* gas-phase reaction GeH3(hmds) → GeH3 + hmds, hmds: bis(trimethylsilyl)amido: CCSD(T)//PBE0-D3(BJ) (remark: not checked against measurements) bond dissociation energy at 298 K (as an enthalpy) 378.0 kJ/mol
* hcp Co in P6₃/mmc, No. 194, Mg_{Co}: PBEsol (remark: the same calculation in RPBE missed its lab check) relaxation volume 4.5 Å3, biaxial strain coefficient of the formation energy, (001) plane, tensile strain positive -86 meV/%, strain coefficient of the formation energy for uniaxial stress along [100], tension positive -25 meV/%
* clean Mo(110) single-crystal surface, ordered monolayer of the thiol C11H24OS (R-SH → RS* + ½ H2, R = 11-hydroxyundecyl), grafting density 4.09 molecules/nm², 2 per simulation cell: optB88-vdW on rev-vdW-DF2 geometries (remark: not checked against measurements) energy of reaction per attached molecule starting from the unfunctionalised substrate and the gas (negative if downhill) -3.68 eV
* reaction TiCpCl3* + H* → TiCl3* + CpH* on Al-terminated Al3Ti(110): harmonic transition-state theory on r2SCAN+rVV10//rev-vdW-DF2 (remark: the same calculation in rev-vdW-DF2 missed its lab check on barriers; may include the slab's own magnetism; the path may rise further; a lower minimum lies just before the saddle; only an estimate, as no saddle converged) log10 of the forward rate constant in s⁻¹ at 200 °C, per site at unit coverages 11.2, log10 of the forward rate constant in s⁻¹ at 300 °C, per site at unit coverages 11.2, log10 of the forward rate constant in s⁻¹ at 400 °C, per site at unit coverages 11.3
* gas-phase DEA reaction AuCl₂ + e⁻ → AuCl + Cl⁻: r2SCAN-D4//ωB97X-D3(BJ) (remark: not checked against measurements) thermochemical threshold at 0 K -0.55 eV
* PH₃* -> PH₂* + H* on IrSi(011) with Si termination, in the b < a < c setting: harmonic transition-state theory on rev-vdW-DF2 (remark: this method missed its lab check on barriers; the saddle has no imaginary mode on a rigid slab) log10 k_fwd (s⁻¹) at 200 °C 10.1, log10 k_fwd (s⁻¹) at 300 °C 10.5, log10 k_fwd (s⁻¹) at 400 °C 10.8, log10 of the reverse reaction rate per site in s⁻¹ at unit coverages and 300 °C 5.0, log10 γ at 300 °C, γ = reaction probability per gas-surface collision 0.0
* acidic hydrolysis of Si(NHSiH₃)(OSiH₃)(OH)-OSiH₃ (a SiON cluster model) at the Si-O bond by H₃O⁺ in aqueous solution, 3 extra explicit H2O, [etchant] = 1 M, associative pathway: ωB97M-V/SMD//B3LYP-D4 (remark: this method missed its lab check) Gibbs free energy barrier at 25 °C (largest rise from the reactants or any preceding minimum) 55.3 kJ/mol, log10 k (Eyring, per bond, k in s⁻¹, 25 °C, 1 M etchant) 3.1, log_10 of the second-order transition-state theory rate constant per bond in M⁻¹ s⁻¹ (25 °C, dilute limit) 3.1
* amorphous TiO₂ with 4.1 OH/nm², reaction C5H13O3Si* + H* → C5H14O3Si at a full inhibitor layer of trimethoxy(propyl)silane (bound by Si(nPr)(OMe)3 + H* → SiC5H13O2* + CH4O; 2.0 per nm²), simulation cell cross-section 1.46 nm²: rev-vdW-DF2//r2SCAN+rVV10 (remark: r2SCAN+rVV10 missed its lab check on layers' densities and losses; one patch of a glass that a learned potential made) energy barrier to reaction 0.78 eV, ΔE_r (products adsorbed on the surface) 0.75 eV, reaction energy to the separated products 2.30 eV, desorption energy E_des of the gas-phase product 1.55 eV
* amorphous Ga-Zn oxide (Ga:Zn = 1:5), O atom (neighbours Ga at 1.82 Å (which has 3 O), Zn at 1.91 Å (4 O), Zn at 1.92 Å (4 O); 2.76 Å from the defect) at an O vacancy (charge +1; the missing O was bonded to 2 Ga and 1 Zn; nearest metals Ga at 1.8 Å, Ga at 2.0 Å, Zn at 2.6 Å, Zn at 3.0 Å and Zn at 3.4 Å): r²SCAN (remark: a learned potential made the glass; this form is never the stable one in HSE06) site-projected s spin magnetisation (PAW sphere) 0.007 electrons, p-orbital spin population in the atom's PAW sphere 0.071 electrons
* zincblende SiGe in F4̄3m, No. 216, Cd_{Si}, ordered phase of the alloy, minimum-energy defect configuration at each q: HSE06 (remark: not checked against measurements) ΔV_rel (q = -1, E_F = E_V) 11.7 Å3, relaxation volume in charge state -1 with the Fermi level at the conduction band minimum 14.5 Å3, ∂E^f/∂ε_biax, (001) plane, tensile ε > 0, q = -1, E_F = VBM -80 meV/%, rate of change of the formation energy with uniaxial-stress tensile strain along [110], q = -1, Fermi energy at the valence band edge, lowest value over orientations -64 meV/%, max ∂E_form/∂ε for [110] uniaxial stress, tension positive, maximum taken over orientations, charge state q = -1, ε_F = VBM -13 meV/%
* 3C-SiC, Kᵢ: HSE06 (remark: a lower state may be missing; this method missed its lab check) (+/0) CTL above the VBM 2.04 eV, (+/0) CTL below the CBM 0.19 eV
* HCl adsorbed on Ni/Si-terminated NiSi(010) (axes b < a < c): detailed balance with unit sticking on rev-vdW-DF2 (remark: this method missed its lab check on binding energies) log10 of the rate constant for desorption in s⁻¹ at 200 °C 11.7, log10 of the rate constant for desorption in s⁻¹ at 300 °C 12.0, log10 of the rate constant for desorption in s⁻¹ at 400 °C 12.2
* Si, Pt_{Si}-Naᵢ pair, total magnetic moment 0 μB for q = +1 and 1 μB for q = 0: HISS (remark: the spin is unsure; this method missed its lab check) (+/0) CTL above the VBM 0.65 eV, (+/0) CTL below the CBM 0.77 eV
* one Hf atom on free-standing monolayer 1H-WS2 with one S vacancy in the upper face, where it lands from above, in a periodic sheet of 80 atoms: r2SCAN+rVV10 HOMO energy relative to the vacuum level on the atom's side -5.29 eV, lowest unoccupied level relative to vacuum on the atom side -3.64 eV
* SrRuO₃/t-BaTiO₃ (P4mm)/SrRuO₃ (001) junction with RuO₂-terminated electrodes at zero bias (short circuit), 17 cation planes thick, ending in BaO, cubic perovskite SrRuO3 strained to fit the film, abrupt single-domain model, with Pb in place of all the outermost cations at its top interface, polarized away from the top interface, planes counted from the interface that the polarization points away from: r2SCAN+rVV10 (remark: not checked against measurements) out-of-plane component of the cation–anion relative polar displacement for cation layer 1 0.11 Å, out-of-plane component of the cation–anion relative polar displacement for cation layer 2 0.07 Å, out-of-plane component of the cation–anion relative polar displacement for cation layer 3 0.10 Å, out-of-plane component of the cation–anion relative polar displacement for cation layer 4 0.10 Å, out-of-plane component of the cation–anion relative polar displacement for cation layer 5 0.08 Å, out-of-plane component of the cation–anion relative polar displacement for cation layer 6 0.10 Å
* gas-phase dissociative ionization e⁻ + MgEt(OH) → Mg(OH) + C2H5⁺ + 2 e⁻: ωB97M-V//ωB97X-D3(BJ) (remark: not checked against measurements) thermochemical threshold at 0 K 10.50 eV
* [Cu(N₂H₄)(H₂O)₂]⁺ cation in water, T-shaped, singlet, ligand bound by 1 amine N; ligand, in any protonation state: hydrazine: ωB97M-V/SMD//B3LYP-D4 with no outer waters Wiberg bond index (WBI) for Cu–N(amine) 0.26, lowest Cu–H2O bond order (Wiberg) 0.04, largest Cu–water Wiberg bond order 0.19
* gas-phase reaction SiCl3CH2CHCH2 → CH2CHCH2Cl + SiCl2: transition-state theory on CCSD(T)//PBE0-D3(BJ) with Lindemann falloff (remark: the same calculation in ωB97M-V missed its lab check on main-group rates) common logarithm of the gas-phase rate coefficient in s⁻¹ at 300 °C, N₂ pressure 100 Pa -18.2
* amorphous HfO₂ with 6.7 OH/nm², reaction C3H7O* → C3H6 + O* + H* at a full inhibitor layer of isopropanol (bound by iPrOH + OH* → C3H7O* + H2O; 5.0 per nm²), simulation cell cross-section 1.19 nm²: r2SCAN+rVV10 (remark: one patch of a glass that a learned potential made) final-state (FS) bond length of the new H–O bond 0.96 Å
* ZrSiO₄ in I4₁/amd, No. 141, Sn_{Zr}, chemical potentials referenced to the elemental phases: r2SCAN with HSE06 band edges (remark: not checked against measurements) energy of defect formation with the Fermi level at the gap centre 6.71 eV, energetically most favorable charge state, Fermi level halfway between VBM and CBM 0.00 e
* orthorhombic Ru₂Si₃: RPBE//rev-vdW-DF2 (remark: not checked against measurements) G_f at 200 °C (harmonic phonon calculation) -0.596 eV atom⁻¹, G_f at 300 °C (harmonic phonon calculation) -0.596 eV atom⁻¹, G_f at 400 °C (harmonic phonon calculation) -0.596 eV atom⁻¹
* α-quartz SiO₂(0001) with a geminal silanol density of 9.7 nm⁻², etch step (*O)Si(OH)3 + H2O(g) → *OH + Si(OH)4(g) (H2O breaking the last Si-O back bond, with a neighbouring group of the surface as the proton's relay; once the site has reacted with 1 H2O), supercell cross-section 1.44 nm²: r2SCAN+rVV10 vacuum-referenced energy of the slab's highest occupied state after reaction and desorption of any volatile product -8.13 eV, slab LUMO energy vs. vacuum after reaction, with any gas-phase product removed -1.89 eV, change in perpendicular dipole moment per cell from the starting surface to the end of the step (positive towards the vacuum, any evolved gas removed) -0.20 e Å
* WN in Pm3̄m, No. 221, Fᵢ migration, in its equilibrium configuration F kicks out a host N atom and occupies its site: RPBE on rescaled r2SCAN geometries (remark: not checked against measurements; the lowest interstitial has a host atom off its site, which may take a high barrier to reach; in the undisturbed crystal it would dissolve less, bind to vacancies much more strongly and perhaps move faster; a lower path may have been missed; reaching this path from the most stable site may cost more) activation barrier for 3D migration neglecting zero-point vibrational energy 4.23 eV, activation energy for three-dimensional migration including r2SCAN zero-point energy 4.25 eV
* anatase TiO₂:Ca (1 Ca replacing Ti, 1 O vacancy, 8-formula-unit cell), minimum-energy configuration among those tried, stress σ = 0, SG Cm, ideal anatase axes a ≤ b: LDA (remark: the same calculation in PBEsol on the r2SCAN+rVV10 structure missed its lab check; the anatase cell is probably only metastable) ε_∞ along a 6.02, bb component of the electronic dielectric tensor 5.37, high-frequency dielectric constant along c 5.58